First-principles data

With r²SCAN, we obtain for P-decorated (21-31) twin boundary in hcp Ru (Ru-site substitution, d = 1.4 Å from the GB plane, GB area per solute 0.93 nm²) (remark: this method missed its lab check) a segregation energy ΔE_seg from a bulk Ru substitutional site (negative if bound) of -1.36 eV.